DFT results

DFT-HSE06 run on ZnAgCr4Se8 [F-43m] finished: net moment = 0.81 μB per atom
DFT-HSE06 run on NiAl7Pd6Pt2La4 [P-42m], distant dopant pair finished: density of states within about 0.4 eV of the Fermi level = 0.557 states/eV per atom
r2SCANh run on ordered Ga0.5Al0.5P0.625As0.375 [Pmm2], P(Ga)⁰ defect (site 2 of 4), 32 atoms/cell finished: theoretical gap between filled and empty levels = 0.000 eV, largest spin moment on one atom = 0.000 μB
DFT-PBEsol run on CdZn3Y2Mg [Cm] finished: longitudinal speed of sound in a polycrystal = 4.354 km/s, transverse speed of sound in a polycrystal = 2.372 km/s, elastic Debye temperature = 288.3 K
HISS run on Zn3STe2 [Imm2], (010) surface plane, 12.4 Å thin film (remark: doubtful: it includes the strain energy of another functional's geometry) finished: surface energy = 0.30 J/m²
r2SCAN+rVV10 run on ordered Sn0.8Ge0.2SSe [Cm], two-dimensional (2D) nanosheet, 2 monolayers (remark: doubtful) finished: ionization potential = 6.61 eV
DFT-HSE06 run on D022 Al3V, Ag(Al) defect (site 1 of 2), 1 in every 27 substituted finished: density of states within about 0.4 eV of the Fermi level = 0.314 states/eV per atom
MACE-MPA-0 (machine-learned potential) run on Ta6Ni7 [R-3m], (10-11) surface, 8.2 Å film finished: surface energy = 2.72 J/m²
DFT-r2SCAN run on Zr8C5N3 [R-3m] finished: density of states within about 0.4 eV of the Fermi level = 0.226 states/eV per atom
DFT-HSE06 run on Ru3CuAl2 [P-3m1], (10-10) surface, 14.5 Å film finished: density of states within about 0.2 eV of the Fermi level = 0.605 states/eV per atom
r2SCAN+SOC run on Co4Hf2ScSi4 [C2/m], Ti(Hf) defect, 1 in every 6 substituted (remark: doubtful: it includes the strain energy of another functional's geometry) finished: substitution energy = 0.19 eV
optB86b-vdW+U run on rhombohedral NdOF [R-3m] finished: net moment = 1.00 μB per atom
DFT-HSE06 run on SnPb2Se3 [P2/m], I(Se) defect (site 3 of 4), 1 in every 12 substituted (remark: doubtful) finished: substitution energy = 0.83 eV
DFT-r2SCAN run on Al3V5 [I-4m2], (100) surface plane, 7.4 Å thin film finished: density of states within about 0.2 eV of the Fermi level = 0.880 states/eV per atom
DFT-r2SCAN run on W4VTiN6 [Pm], Vac(W)⁰ defect (site 2 of 4), 24 atoms/cell finished: mean outward shift of the defect site's first shell of neighbours = 0.068 Å, largest shift of a host atom = 0.099 Å
EAM (force field) run on Fe3CoNi [R3m], (11-20) surface, 7.4 Å film (remark: not the ground state) finished: surface energy = 1.87 J/m²
HISS+SOC run on BaIrGe [P4/nmm], (100) surface, 8.4 Å film finished: work function = 2.72 eV
DFT-HSE06 run on GaIn5Sb6 [C2] (remark: doubtful: it includes the strain energy of another functional's geometry) finished: energy of formation = -0.23 eV per atom
SOGGA run on ordered Hf0.5Ti0.5Ir2Ga [Cmmm] finished: volume = 14.6 Å³ per atom
SevenNet-0 (machine-learned potential) run on ordered KTa0.75Nb0.25O3 [Im-3m], O(i)⁰ defect, 40-atom simulation cell, with respect to the elemental phases finished: defect formation energy = 1.70 eV
DFT-HSE06 run on Bi2S3 [P-1], Si(Bi) defect (site 2 of 3), 1 in every 12 substituted finished: theoretical widest gap near the Fermi level = 1.303 eV, theoretical gap between filled and empty levels = 0.000 eV [expt.: undoped Bi2S3 (Pnma): band gap 1.27 eV]
DFT-PBEsol run on ordered Hf0.5Zr3.5V3Fe3W2 [R3m] finished: volume = 15.5 Å³ per atom
DFT-HSE06 run on TaAs2, (101) film, about 10 Å thick finished: work function = 4.79 eV
DFT-HSE06 run on Pd4CaP2 [P4_2/mnm] (remark: doubtful: it relaxed to a cell whose proportions differ from the given one's by over 8%) finished: density of states within about 0.4 eV of the Fermi level = 0.390 states/eV per atom
DFT-PBEsol run on ordered Mg1.5Zn0.5AgF5 [Cm] finished: mean electron mass = 0.53 electron masses
r2SCAN+D4 run on SbSe2 [C2/m] (remark: doubtful: it includes the strain energy of another functional's geometry) finished: energy of formation = -0.24 eV per atom
DFT-HSE06 run on MnSe [I-4m2], Se(i)⁰ defect, 32-atom simulation cell, Se-rich chemical potentials (remark: doubtful: it includes the strain energy of another functional's geometry) finished: defect formation energy = 3.05 eV
DFT-r2SCAN run on PtCr3N [R-3m] (remark: not the ground state; doubtful) finished: lattice constant a = 5.384 Å, lattice constant c = 6.596 Å
DFT-r2SCAN run on IrTi3 [Immm], V(Ir)⁰ defect, 36 atoms/cell finished: density of states within about 0.4 eV of the Fermi level = 0.993 states/eV per atom
DFT-r2SCAN run on W2TiMoS8 [Pmm2], O substituting for S (next to 2 Mo and 1 W), 1 in 32 finished: density of states within about 0.4 eV of the Fermi level = 0.248 states/eV per atom
DFT-PBEsol run on NbTlNa2O4 [I-42m] finished: onset of strong absorption (10 per μm) = 3.623 eV, reflectance at 589 nm = 14.15 %, refractive index at 589 nm = 2.206, extinction coefficient at 589 nm = 0.000, refractive index at 193 nm = 2.082, extinction coefficient at 193 nm = 1.053
DFT-PBEsol run on Hf3N2 [R-3c], (10-11) surface plane, 9.1 Å thin film finished: density of states within about 0.2 eV of the Fermi level = 0.541 states/eV per atom